crystal & space group & system & method & remark & result \\
\hline
GaF3(01-12) with one added GaF3 unit & - & ligand transfer F* + Hacac → acac* + HF, which hands acac to the added Ga atom (originally bonded to 6 F), 2.01 nm² cell & rev-vdW-DF2//r2SCAN+rVV10 & r2SCAN+rVV10 missed its lab check on barriers; a bond has opened before the start, over an unknown barrier; a higher saddle may lie on the way; the barrier may be largely the molecule's release from another site; the product has a lower form & maximum energy climb along the path through desorption, from any state to a later one 1.33 eV \\
Mo & Im-3m & Al_Mo + H_i defect complex, supercell of 108 sites, pair distance 2.83 Å, 2 shared host neighbours, H with 4 neighbouring Mo & r2SCAN meta-GGA & - & change in relaxation volume upon pair formation 0.0 Å³; maximum displacement d_max of the host atoms 0.08 angstrom; net Bader charge of aluminum 1.04 e; closest Al-Mo contact 2.75 angstrom; offset Δr(Al) from the lattice site 0.02 angstrom; net Bader charge of hydrogen -0.53 e \\
amorphous InGaZnO_x (In/Ga/Zn molar ratio 1/4/1) & - & O atom (bonded to 1 In and 2 Ga at 1.85 to 2.00 Å), defect-free, melt-quenched sample 3 & HSE06 on r2SCAN geometries & such values missed their lab check; a learned potential made the glass & ¹⁷O C_Q 5.90 MHz \\
4H-SiC & - & point defect W_C, 4H, h-site C, charge +3, 1 unpaired electron, W relaxed away from the site like an interstitial beside a vacancy, defect density 1e20 cm⁻³, without free-carrier scattering, averaged over crystal directions & HSE06 (partly with r2SCAN force constants) + T-matrix and Boltzmann transport & the same calculation in r2SCAN missed its lab check on dopants that give free carriers; the defect's scattering is probably a little low; leaves out scattering by the defect's spin or reorientation; from a small supercell, whose images affect the defect strongly & phononic thermal conductivity k_ph at 200 K 121 W/m-K; phononic thermal conductivity k_ph at 400 K 72.9 W/m-K; phononic thermal conductivity k_ph at 600 K 56.9 W/m-K \\
O_i near the a-SiO₂/a-InGaZnO₄ interface & - & site 4.7 Å deep on the a-InGaZnO₄ side of interface 1, coordination 1 Ga + 1 In + 1 O for q = +2, 2 Ga + 2 In for q = -2 & TASK & one site in one model; a metastable level in HSE06; the glass itself may hold the carrier; includes a wider rearrangement of the stack; not converged with the cell's size; the same calculation in HSE06 missed its lab check & ε(-1/-2) − E_VBM, a-InGaZnO₄ 0.51 eV \\
an O vacancy near the interface of SiO2 on the polar faces of Al0.25Ga0.75N & - & 5.8 Å into the amorphous SiO2 from interface 2, the N face, (000-1), of Al0.25Ga0.75N against SiO2, at a site bonded to 2 Si & HSE06 hybrid DFT & one site in one model; a metastable level; a nearby site is lower; a lower state of another sort isn't counted; not converged with the cell's size; this method missed its lab check & (+2/+1) charge transition level above the VBM of Al₀.₂₅Ga₀.₇₅N 1.36 eV; E_C − E_t (+2/+1, Al₀.₂₅Ga₀.₇₅N) 2.36 eV; ε(+2/+1) − E_VBM, a-SiO₂ 2.19 eV; separation between the amorphous SiO₂ conduction-band edge and the +2/+1 trap level, E_C − E_t 5.29 eV \\
second intermediate in the aqueous cleavage of the Si-O bond of Si(OSiH3)3-OH (a cluster model of SiO2) by water (helped by ethylenediamine) & - & 3 further explicit waters, etchant at 1 mol/L, associative path; at this point: adduct & B3LYP-D4/C-PCM & - & Si–O(leaving group) distance 1.678 angstrom \\
hexagonal La2O3 & P-3m1 & Co on La's site, net spin 5 μB at charge +1 and 4 μB at charge 0 & HSE06 hybrid DFT & - & mass-weighted displacement ΔQ between charge states +1 and 0 2.61 amu^½ Å; max. atomic displacement, +1/0 0.14 angstrom \\
ZrO₂(-111) (monoclinic, hydroxylated, bridging OH at 4.5 nm⁻²) & - & surface Zr atom (bonded to 6 O, and to Cl of the adsorbate; 1.7 Å below the adsorbate-free surface's top heavy atom; one of 2 alike) beside intact adsorbed Si2Cl6, at a coverage of 0.75/nm² & r2SCAN on r2SCAN+rVV10 geometries & partly dissociated, with a bond stretched by over 18%; a bond of the surface opens & ground-state q_Bader(Zr) 2.62 e; Q_Bader of Zr (final state, incl. core-hole charge) 2.66 e \\
molybdenite (MoS₂) & P6₃/mmc & O_S-Hᵢ complex, 2H polytype, at the measured lattice, charge 0, Cs symmetry, local vibrational mode: the highest of 4, mainly a stretch of O-H & r2SCAN meta-GGA & - & fraction of the mode's kinetic energy localized on the defect's H atom 0.94; fraction of the mode's kinetic energy localized on the defect's O atom 0.06; vibration angle of the defect's H atom with respect to the c-axis 10 deg \\
fluorine substituting for oxygen in amorphous indium gallium zinc oxide (In:Ga:Zn = 1:3:6) & - & - & r2SCAN meta-GGA & a learned potential made the glass; not checked against measurements; some of its traps are shallow in r2SCAN, and may ionise in a larger cell & std. dev. of the charge-state transition level ε(+1/-1) over sites 0.21 eV \\
cleavage of the Co(CO)₄–CF₃ bond in gas-phase Co(CF₃)(CO)₄ & - & - & PBE0-D3(BJ)//ωB97X-D3(BJ) & not checked against measurements; the double hybrid and the other functionals disagree & BDE(0 K) 1.90 eV \\